compound; space group; system; functional; remark; result
bare AlN(10-10); -; etch step CH2F2(g) → CH2 (on 1 N) + 2 F (each on 1 Al), with the surface's Al-N formed, and Al-N parted (CH2F2 breaking its C-F bond), 0.93 nm² cell; transition-state theory on HSE06-D3(BJ)//r2SCAN+rVV10; "not checked against measurements; crowded by its periodic images"; "log10 of the reaction rate per free site in s⁻¹ from the gas phase at 1 Torr and 250 °C -0.6; log10 of the reaction rate per free site in s⁻¹ from the gas phase at 1 Torr and 600 °C 0.5; log10(k/s⁻¹) for barrier crossing from the adsorbed state at 25 °C -4.5; log10(k/s⁻¹) for barrier crossing from the adsorbed state at 250 °C 3.0; log10(k/s⁻¹) for barrier crossing from the adsorbed state at 600 °C 7.0"
AlRh; Pm-3m; vacancy-assisted zirconium migration, on the Rh sublattice, in a pair with one Rh vacancy; r2SCAN; -; "net Bader charge of the Zr atom in the transition state 0.95 e; Zr magnetic moment at the saddle point 0.41 μ_B; transition-state relaxation volume 14.7 Å³; nearest zirconium-aluminum distance at the transition state 2.71 Å; nearest zirconium-rhodium distance at the transition state 2.89 Å"